According to GGA-PBEsol, Ti2TaNi2PdGe3 in Amm2 (-0.75% biaxial strain in the (001) plane) has a cell volume per atom of 14.1 Å^3/atom.
At the GGA-PBEsol level, KMnH3 in Pm-3m (keeping the RbMnH3 lattice) shows a θD from the mean sound velocity of 479.9 K.